Calculated properties

RPBE on rescaled r²SCAN geometries predicts that Cl trapped at a vacancy of Al in Mo3Al [Pm-3n] (remark: not checked against measurements) has a log₁₀(N_vac/N_host) for a trapped Cl fraction of 0.5 at T = 100 °C of -73.0, a log₁₀(N_vac/N_host) for a trapped Cl fraction of 0.5 at T = 400 °C of -41.4 and a log₁₀(N_vac/N_host) for a trapped Cl fraction of 0.5 at T = 800 °C of -26.8. PBEsol on rescaled r²SCAN geometries gives chlorine trapped by the aluminum vacancy in OsAl [Pm-3m] (remark: not checked against measurements; the lone vacancy reconstructs, with one Os atom moved from its own site to a site of Al) a log₁₀(N_vac/N_host) for a trapped Cl fraction of 0.5 at T = 100 °C of -61.6, a log₁₀(N_vac/N_host) for a trapped Cl fraction of 0.5 at T = 400 °C of -34.4 and a log₁₀(N_vac/N_host) for a trapped Cl fraction of 0.5 at T = 800 °C of -21.9.